Simulation summary

Q: What does DFT (r2SCAN) give for rhombohedral perovskite AlBiO3?
A: The ρ is 8.47 g cm⁻³, the ΔE vs. competing phases is 53 meV per atom and the cohesive energy per atom is 5.14 eV/atom.
Measurements on it find a density of 8.201 g/cm³ (perovskite, from unit-cell volume).

Task: estimate the r2SCAN+U result for Ni2TeO3F2 [Pnma, no. 62].
Answer: calculated smallest direct gap 3.64 eV